[r²SCAN] Al₂Cu₃Ag₂ (P3m1), silver-site palladium (next to 9 Ag and 3 Al), 6.25% Pd: lattice constant a = 2.789 Å, lattice constant c = 29.62 Å, mean distance from the doped site to its 12 nearest neighbours = 2.816 Å, change in volume per atom = -0.308 %